{"formula": "Ag₈Rh", "sg": "No. 139", "case": "(110) surface plane, 12.0 Å film", "xc": "r2SCAN meta-GGA", "density of states within about 0.2 eV of the Fermi energy [states/eV per atom]": 0.374}
{"formula": "PdSnZr", "sg": "No. 62", "case": "(010) surface plane, 9.0 Å film", "xc": "HSE12s", "density of states within about 0.2 eV of the Fermi energy [states/eV per atom]": 0.622}
{"formula": "Ga₂IrLaPd", "sg": "No. 129", "case": "(100) surface plane, 4.3 Å film", "xc": "r2SCAN meta-GGA", "remark": "doubtful", "density of states within about 0.2 eV of the Fermi energy [states/eV per atom]": 0.441}
{"formula": "ordered Mg₂.₅Zn₀.₅Ga₂", "sg": "No. 123", "case": "(110) surface plane, 9.3 Å film", "xc": "r2SCAN+SOC", "density of states within about 0.2 eV of the Fermi energy [states/eV per atom]": 0.363}
{"formula": "Y4SeS2", "sg": "R-3m", "case": "(11-20) surface, 3.8 Å film", "xc": "r2SCAN meta-GGA", "density of states within about 0.2 eV of the Fermi energy [states/eV per atom]": 0.873}
{"formula": "MnAu2Ag6", "sg": "C2/m", "case": "(001) surface, 6.0 Å film", "xc": "EV93", "remark": "doubtful", "density of states within about 0.2 eV of the Fermi energy [states/eV per atom]": 0.416, "spin polarisation in the vicinity of the Fermi level [%]": -27.79}
{"formula": "PdRuZr₂", "sg": "No. 123", "case": "(110) surface plane, 6.8 Å film", "xc": "r2SCAN meta-GGA", "density of states within about 0.2 eV of the Fermi energy [states/eV per atom]": 0.682}
{"formula": "BaPt₂Zn₄", "sg": "No. 136", "case": "(100) surface plane, 11.8 Å film", "xc": "r2SCAN+D3(BJ)", "density of states within about 0.2 eV of the Fermi energy [states/eV per atom]": 0.339}
{"formula": "AgCuSn", "sg": "No. 139", "case": "(100) surface plane, 6.2 Å film", "xc": "BEEF-vdW", "density of states within about 0.2 eV of the Fermi energy [states/eV per atom]": 0.423}
{"formula": "HgTl", "sg": "No. 221", "case": "(110) surface plane, 8.0 Å film", "xc": "vdW-DF", "density of states within about 0.2 eV of the Fermi energy [states/eV per atom]": 0.617}
{"formula": "AlCa₂Rh", "sg": "No. 160", "case": "(112̄0) surface plane, 6.3 Å film", "xc": "r2SCAN meta-GGA", "remark": "doubtful", "density of states within about 0.2 eV of the Fermi energy [states/eV per atom]": 0.798}
{"formula": "AgSnBi", "sg": "I4mm", "case": "(100) surface, 5.0 Å film", "xc": "HSE06 hybrid DFT", "remark": "doubtful", "density of states within about 0.2 eV of the Fermi energy [states/eV per atom]": 0.308}